Q: What does BLYP give for Pd$_3$InSn$_2$ (No. 194) (remark: doubtful: it includes the strain energy of another functional's geometry)?
A: The relative energy vs. the P6/mmm ordering with 60% heteroatomic pairs is 40.20 meV/atom.